Q: What does PBEsol give for ordered Sc0.5In0.5N (P4/nmm, No. 129)?
A: The elastic Debye temperature θ_D is 624.2 K.

Q: What does PBEsol give for MgLuZn (P-62m)?
A: The DOS near E_F (about ±0.2 eV) is 0.655 states/eV per atom.

Task: estimate the HSE06 result for NaIrTe2 (P-3m1, No. 164).
Answer: V/N 25.1 Å³ per atom

Task: estimate the HSE06 result for AuCu5Sn2 (Amm2, No. 38) (remark: doubtful).
Answer: DOS near E_F (about ±0.2 eV) 0.213 states/eV per atom

Q: What does PBE0 give for Hf2N2S (P-3m1, No. 164) (under uniaxial strain of +1.5% in the [0001] direction)?
A: The calculated bandgap is 2.44 eV.

Q: What does r²SCAN give for Co8N (Fm-3m, No. 225) (+4.5% shear deformation between [001] and [110])?
A: The net magnetization is 1.51 μB/atom.

Q: What does LAK give for CdBiP (I2_12_12_1, No. 24)?
A: The calculated bandgap is 0.00 eV.

Q: What does PBEsol give for ScIn3Bi2O4 (Amm2, No. 38)?
A: The heat of formation is -1.29 eV/atom.